First-principles data

At the r2SCAN with HSE06 band edges level, the silica/NbZr interface (remark: a learned potential made the glass; doubtful) shows a Schottky barrier height for holes of 5.432 eV. According to r2SCAN with HSE06 band edges, largely disordered Sc3Ir on amorphous Al2O3 with 2 O/nm² between them (remark: a learned potential made the glass; doubtful) has a Schottky barrier height for holes of 4.891 eV. According to r2SCAN with hybrid band edges, amorphous Ca0.6Al0.4O1.2 on GaN (remark: a learned potential made the glass) has a VBO (hole barrier) of 1.256 eV. According to r2SCAN with HSE06 band edges, the hafnium oxide/crystalline Cu3Ta interface, with 4.5 O/nm² at the interface (remark: a learned potential made the glass; doubtful) has a Schottky barrier height for holes of 3.698 eV. According to r2SCAN+rVV10 with HSE06 band edges, dirhodium phosphide (110) on top of bismuth sulfide (100) (remark: this method failed a lab check: a barrier's change between two metals on one substrate) has a Schottky barrier height for holes of 1.54 eV. According to r2SCAN with HSE06 band edges, the zirconia/IrRu interface (remark: a learned potential made the glass; doubtful) has a Schottky barrier height for holes of 3.229 eV. At the r2SCAN with HSE06 band edges level, the hafnium oxide/Ni3Mn interface (remark: a learned potential made the glass; doubtful) shows a Schottky barrier height for holes of 3.581 eV. According to r2SCAN+rVV10 with HSE06 band edges, zirconium(10-10) on top of cesium lead fluoride (100) (remark: this method failed a lab check: a barrier's change between two metals on one substrate) has a Schottky barrier height for holes of 0.99 eV.